Calculated properties

compound & symmetry & case & method & volume [Å³ per atom] \\
\hline
Co2La2GeSi & No. 99 & - & DFT-r2SCAN & 20.4 \\
Au4V & No. 12 & - & HISS & 17.4 \\
MoMn2Al & Fm-3m & -1.5% biaxial strain in the (001) plane & rVV10 & 12.7 \\
CoFe2Ge & No. 123 & biaxially strained by +1% in the (100) plane & DFT-HSE06 & 13.0 \\
Cu4RhNb & No. 216 & - & r2SCAN+SOC & 12.7 \\
AsNO & No. 9 & - & PET-OMAD-S (machine-learned potential) & 15.3 \\
double perovskite WCdBa2O6 & No. 225 & - & PET-OMAD-S+D3(BJ) (machine-learned potential) & 14.2 \\
GaPdCaBa & No. 160 & - & r2SCAN+SOC & 33.3 \\
Ti4N5 & No. 87 & - & PET-OMat-S (machine-learned potential) & 10.3 \\
Sc2S3 & No. 167 & - & MACE-MPA-0 (machine-learned potential) & 21.3 \\
TiSi4TaC6 & P3m1 & -1.2% biaxial strain in the (10-10) plane & DFT-r2SCAN & 11.2 \\
Ir2MoTa & No. 119 & - & DFT-r2SCAN & 15.4 \\
Be5CaP4 & No. 164 & - & DFT-r2SCAN & 14.1 \\
SnGaYLa & No. 38 & - & DFT-HSE06 & 28.1 \\
SnGaCa2Ba2 & No. 2 & - & PET-OMAD-S (machine-learned potential) & 35.7 \\
La4PtIn3 & Pmm2 & - & HSE12s & 31.1 \\